DFT results

HfZr3Al12 (space group Amm2, No. 38) by DFT-r2SCAN -> energy of mixing ΔE_mix (reference states: ZrAl3 and HfAl3, both in space group I4/mmm) 0.271 meV per atom